r2SCAN on HSE06 geometries run on alpha-Al2O3, Ga–Y complex (Ga_Al–Y_Al), charge -1, spin 1/2, about C1 symmetry, nucleus: O with 2 Al at 1.74 to 1.83 Å, 1 Ga at 2.04 Å and 1 Y at 2.20 Å, 2.04 Å from the atom with the most spin (remark: this charge is never the stable one; in a test radical the isotropic part was over 25% off the all-electron value) finished: ¹⁷O hyperfine coupling (Axx + Ayy + Azz)/3 = -173 MHz, ¹⁷O dipolar hyperfine coupling T (A∥ = a_iso + 2T) = -19.6 MHz
DD-PBE0 on HSE06 geometries run on monoclinic HfO2 (space group P21/c), Nb on Hf's site next to Y on Hf's site, charge -1, spin 1/2, about C1 symmetry, nucleus: O with 3 Hf at 2.10 to 2.28 Å and 1 Nb at 2.22 Å, 2.22 Å from the atom with the most spin finished: ¹⁷O hyperfine coupling (Axx + Ayy + Azz)/3 = 0.40 MHz, ¹⁷O dipolar hyperfine coupling T (A∥ = a_iso + 2T) = -3.29 MHz, spin-up minus spin-down electron count in the atom's Voronoi cell = 0.030 electrons
r2SCAN on HSE06 geometries run on monoclinic ZrO2 (space group No. 14), Pd incorporated on the Zr sublattice (Pd_Zr), charge +1, spin 1/2, about C1 symmetry, nucleus: O with 3 Zr at 2.05 to 2.21 Å, 2.76 Å from the atom with the most spin (remark: a lower, rearranged state exists; in a test radical the isotropic part was over 25% off the all-electron value) finished: ¹⁷O hyperfine coupling (Axx + Ayy + Azz)/3 = -11.6 MHz, ¹⁷O dipolar hyperfine coupling T (A∥ = a_iso + 2T) = -10.6 MHz